| Formula | Symmetry | System | Theory | Result | expt. |
|---|---|---|---|---|---|
| Co1 H6 Rb3 | #225 | - | N12 | mean electron mass 0.69 electron masses | - |
| Ca3Cu2Cd2P4 | P-3m1 | on the lattice of Ca3Cu2Zn2P4 | PBEsol | elastic constant C44 52.68 GPa; Poisson's ratio (Hill average) 0.264; longitudinal speed of sound in a polycrystal 5.837 km/s; transverse speed of sound in a polycrystal 3.304 km/s; elastic Debye temperature 415.7 K | - |
| C10H8As3O6Ta | #5 | - | rVV10 | volume 13.5 Å³ per atom | - |
| Br2 Li1 O4 Sb3 | #38 | +2% biaxial strain in the (100) plane | HSE06 | mean electron mass 0.51 electron masses | - |
| MnB2 | P6/mmm | +2.4% uniaxial strain along [0001] | PBEsol | lattice constant a 2.973 Å; lattice constant c 2.950 Å; density 5.627 g/cm³; mean distance to the nearest neighbour 1.899 Å; shortest distance from Mn to its first shell of neighbours 2.263 Å; longest distance from Mn to its first shell of neighbours 2.263 Å | unstrained MnB2 (P6/mmm): a = 3.009, c = 3.039 Å; unstrained MnB2 (hexagonal, P6/mmm): density = 5.3 g/cm³ (298 K) |
| tetragonal silicon disulfide | #122 | +1.2% shear strain between [110] and [001] | HSE06 | calculated band gap 4.28 eV | - |
| Cu3 In3 Ni2 Pd4 | #156 | - | SevenNet-l3i5 (machine-learned potential) | energy of formation -0.21 eV per atom | - |
| N2 Pb1 Si1 Ti4 | #187 | on the lattice of Ti4SnSiN2 | BEEF-vdW | density of states within about 0.2 eV of the Fermi level 0.668 states/eV per atom | - |